* Ba2MgInAu4Zn4 (C2/m): DFT-HSE06 theoretical band gap 0.00 eV
* Ta5Pt (C2/m, monoclinic), +1.5% biaxial strain in the (100) plane: DFT-HSE06 theoretical band gap 0.00 eV
* InMnSn (P4/nmm, tetragonal): HSE12s theoretical band gap 0.00 eV
* ordered GaP0.2As0.8 (I-4m2, tetragonal): PET-OMAD-S (machine-learned potential) energy of formation -0.33 eV per atom
* Pb3SnSeTe3 (P4/mmm, tetragonal), +3% biaxial strain in the (001) plane, other dimensions held: optB88-vdW theoretical band gap 0.17 eV
* La4P3Se (I4/mmm, tetragonal): DFT-r2SCAN resistivity at 300 K 24.0 μΩ cm
* AgAl (P4/mmm, tetragonal): DFT (LDA) resistivity times mean free path, ρλ (in the basal plane) 7.887 10⁻¹⁶ Ω m², resistivity times mean free path, ρλ (along c) 7.818 10⁻¹⁶ Ω m²
* TiV2Rh9 (P-3m1, trigonal): MACE-MPA-0 (machine-learned potential) transverse speed of sound in a polycrystal 3.577 km/s, elastic Debye temperature 490.8 K